Simulation summary

[PBEsol on HSE06 geometries] monoclinic zirconium dioxide, Nb_Zr–Oᵢ center, q = 0, S = 1/2, approximately C1 symmetry (remark: this charge is never the stable one): total niobium spin population = 0.00 electrons, total oxygen spin population = 1.03 electrons, total zirconium spin population = -0.03 electrons